DFT results

r2SCAN meta-GGA run on orthorhombic ZnGeN2 [Pna21], (120) surface finished: surface energy γ = 1.9 J m⁻²
r2SCAN meta-GGA run on RbY12Ge10Te2 [Cmmm], (010) surface finished: surface energy γ = 0.2 J m⁻²
r²SCAN+rVV10 run on MgZnBeTe₃ (331̄) surface [Cc] finished: surface energy γ = 0.5 J m⁻²
r²SCAN+rVV10 run on RhZnSb (311) surface [Fm3̄m] finished: surface energy γ = 1.3 J m⁻²
r2SCAN meta-GGA run on HfNi [Pnma], (001) surface, no spin finished: surface energy γ = 2.1 J m⁻²
r2SCAN meta-GGA run on Mg₅TeSe₃S (31̄0) surface [P1] finished: surface energy γ = 0.5 J m⁻²
r2SCAN meta-GGA run on Sr9Ge2S8 [P2], (102) surface finished: surface energy γ = 0.4 J m⁻²
r²SCAN+rVV10 run on CuSc₂AsS₂ (112̄0) surface [R3m] finished: surface energy γ = 1.1 J m⁻²
r2SCAN meta-GGA run on La₇PdTa₇MoO₃₂ (101̄) surface [P1] finished: surface energy γ = 1.1 J m⁻²
DFT (PBEsol) run on B20 iron monosilicide (210) surface, spin-restricted finished: surface energy γ = 2.7 J m⁻²
r²SCAN+rVV10 run on CaRe₂O₈ (calcium perrhenate) [P3̄m1], (0001) face finished: surface energy γ = 0.2 J m⁻²
r²SCAN+rVV10 run on MgIn₃As₃Te (101̄0) surface [R3m] finished: surface energy γ = 0.8 J m⁻²
r2SCAN meta-GGA run on Cu₆Ge (112̄6) surface [R3̄m] finished: surface energy γ = 1.5 J m⁻²
r2SCAN meta-GGA run on YBi₂Mn₃O₁₁ (110) surface [Pn3̄] finished: surface energy γ = 1.0 J m⁻²
r2SCAN meta-GGA run on olivine LFP (010) surface finished: surface energy γ = 0.8 J m⁻²
r²SCAN+rVV10 run on PtRuP₈F₂₄ (201) surface [C2] (remark: perhaps lowered by a distortion) finished: surface energy γ = 0.1 J m⁻²